Computed values

clean bixbyite In$_2$O$_3$(111), reaction In* + 3 HCOOH(g) → In vacancy holding 3 H + In(HCOO)3(g) at a top In atom (originally bonded to 5 O), 1.78 nm² cell by r2SCAN+rVV10 (remark: this method missed its lab check on which materials etch; the last uptake includes an O atom's return to its site) -> energy change of the overall reaction per etched atom -0.96 eV
adlayer of atomic Ir on Ir(211), 1.09 nm² cell by rev-vdW-DF2 (remark: at best metastable in rev-vdW-DF2; lies above a mixture of thinner and denser layers in rev-vdW-DF2) -> work function at a coverage of 17.4 per nm² 5.54 eV, mean atoms-in-molecules (Bader) net charge per adsorbate at 17.4 per square nanometre -0.04 e